Calculated properties

compound  case  functional  Si-O distance at the transition state (a bond that the reaction forms) [Å]  O-H distance at the transition state (a bond that the reaction forms, shorter of two) [Å]  O-H distance at the transition state (a bond that the reaction forms, longer of two) [Å]  O-H distance at the transition state (a bond that the reaction breaks, shorter of two) [Å]  O-H distance at the transition state (a bond that the reaction breaks, longer of two) [Å]  scissile Si–O bond length in the transition structure [Å]
(101)-oriented α-cristobalite SiO₂ with 4.9 single surface silanol groups per square nanometer  etch step (*O)2Si(OH)2 + H2O(g) → (*O)Si(OH)3 + *OH (H2O breaking the Si-O back bond, with a neighbouring group of the surface as the proton's relay; once the site has reacted with 1 H2O), 1.63 nm² cell  r2SCAN+rVV10  1.73  1.08  1.36  1.12  1.42  1.88